{"compound": "PtZn3", "space_group": "Pmmn, #59", "system": "(100) face, thickness t = 4.4 Å", "method": "DFT-HSE06", "calculated E_g [eV]": 0.00}
{"compound": "FeGeO3 clinopyroxene", "space_group": "C2/c", "system": "(001) surface, 5.0 Å film", "method": "DFT-PBEsol", "remark": "doubtful: the gap is so narrow that the bands may be crossed or inverted", "calculated E_g [eV]": 0.09}
{"compound": "In3Yb", "space_group": "Pm-3m, #221", "system": "(111) face, thickness t = 7.9 Å", "method": "r²SCAN+SOC", "calculated E_g [eV]": 0.00}
{"compound": "Cu5GePt4", "space_group": "P-1, #2", "system": "(100) face, thickness t = 8.5 Å", "method": "r²SCAN+rVV10+SOC", "calculated E_g [eV]": 0.00}